HSE12 predicts that the (110) surface of In2SeS [Pmn21] (11.4 Å film) (remark: doubtful: it includes the strain energy of another functional's geometry) has a surface energy of 0.70 J/m².